Simulation summary

Within LDA, ZrV2N3 (P4/mmm, no. 123) (on the lattice of ZrTi2N3) is found to have a D(E) averaged from about 0.4 eV below to about 0.4 eV above E_F of 0.894 states/eV per atom, a spin polarization ratio near the Fermi energy of 8.94 % and a largest atomic spin magnetic moment of 0.447 μ_B.

Ca2Mg2Si3Ge3 (Pm, no. 6) was studied in PBEsol, where its highest Gamma-point phonon wavenumber of the calculated cell equals 388.0 1/cm and its enthalpy of mixing ΔH_mix from the Pmn21 end members CaMgSi3 and CaMgGe3 equals -27.85 meV/atom.

Within PBEsol, GaPOS3 (P1, no. 1) (-1.2% uniaxial strain along [001]) (remark: without LO-TO splitting) is found to have a top zone-centre optical mode of 946 1/cm.

ScGa2AlN4 (Amm2, no. 38) (+1.5% uniaxial strain along [100], other dimensions held) was studied in r2SCAN, where its average nearest-neighbor distance ⟨d_NN⟩ equals 1.943 angstrom, its shortest center-to-vertex distance in the Sc coordination polyhedron equals 2.038 angstrom and its longest Sc–neighbour distance in the first coordination sphere equals 2.076 angstrom.

Within PBEsol+D3, ZnInAsSe (R3m) (remark: doubtful: the gap is so narrow that the bands may be crossed or inverted) is found to have a computed E_g of 0.05 eV.

Within PBEsol, tetragonal SrCuO2 (+4.5% shear strain between [110] and [001]) is found to have a D(E) averaged from about 0.2 eV below to about 0.2 eV above E_F of 0.176 states/eV per atom, a ⟨v_F⟩ of 6.815 10⁵ m/s, a strain-induced change in total energy of 4.434 meV/atom and a shearing stress (τ) of 2.446 GPa.

Within HSE06, BaCuAgSnGe (Imm2, no. 44) is found to have a softest optical mode frequency at q = 0 (negative if unstable) of 35.69 1/cm.

K2CdSnS4 (I-42m, no. 121) (at 1.5 GPa) was studied in r2SCAN, where its atomic volume equals 24.4 Å³ per atom.